Q: What does DD-PBE0 on HSE06 geometries give for the B_Al–C_N center in aluminium nitride (charge 0, spin 1/2, about C1 symmetry, nucleus: Al with 3 N at 1.87 to 1.90 Å and 1 C at 2.00 Å, 2.0 Å from the atom with the most spin) (remark: the isotropic part lacks core polarization)?
A: The isotropic ²⁷Al hyperfine coupling a is -21.0 MHz and the axial ²⁷Al hyperfine coupling b (A∥ = a + 2b) is 2.48 MHz.

Q: What does HSE06 give for the F_O–Hᵢ center in theta-aluminium oxide (charge -1, spin 1/2, on the O site with 3 Al at a mean 1.83 Å, about C1 symmetry, nucleus: Al with 4 O at 1.78 to 1.83 Å, 2.61 Å from the atom with the most spin) (remark: this charge is never the stable one; the isotropic part lacks core polarization)?
A: The isotropic ²⁷Al hyperfine coupling a is 183 MHz and the axial ²⁷Al hyperfine coupling b (A∥ = a + 2b) is 14.9 MHz.